According to DFT (PBE), the (1 0 0) marcasite-type RuTe$_2$ surface [Pnnm, orthorhombic] (film 10.7 angstroms in thickness) has a mean NN distance of 2.586 Å, a separation of the film's two opposite outermost atomic planes of 10.27 Å and a shortest interatomic contact of 2.522 Å. At the DFT (r2SCAN) level, the (1 0 0) ThRu$_2$Ge$_2$ surface [I4/mmm, tetragonal] (film 4.2 angstroms in thickness) shows a mean NN distance of 2.506 Å, a separation of the film's two opposite outermost atomic planes of 3.174 Å and a shortest interatomic contact of 2.493 Å.